DFT (PBEsol) run on Sb2SeTe2, neutral Te-on-Se antisite in a sheet, 20-atom cell (remark: doubtful) finished: conduction band minimum below the vacuum level = 4.50 eV
DFT (PBEsol) run on hexagonal BaBr2 (P-62m), (10-10) surface, 21.9 Å film finished: conduction band minimum below the vacuum level = 2.75 eV
DFT (LDA) run on tetragonal CaRbCl3 (P4/mbm), (101) surface plane, 8.7 Å slab finished: conduction band minimum below the vacuum level = 2.88 eV
SCAN+rVV10 run on orthorhombic HgS (Pmmn), (100) surface plane, 6.3 Å slab finished: conduction band minimum below the vacuum level = 5.03 eV
DFT (r2SCAN) run on tetragonal Pb2SSe (P4/nmm), (110) surface plane, 12.3 Å slab finished: conduction band minimum below the vacuum level = 2.98 eV
DFT (PBEsol) run on PbHfO3 (R-3), (11-20) surface, 11.0 Å film finished: conduction band minimum below the vacuum level = 2.65 eV
MS0 run on hexagonal ZnFrAs (P-6m2), (11-20) surface plane, 10.6 Å slab finished: conduction band minimum below the vacuum level = 2.12 eV
DFT (r2SCAN) run on orthorhombic MgSrSi (Pnma), (100) surface plane, 7.7 Å slab finished: conduction band minimum below the vacuum level = 3.20 eV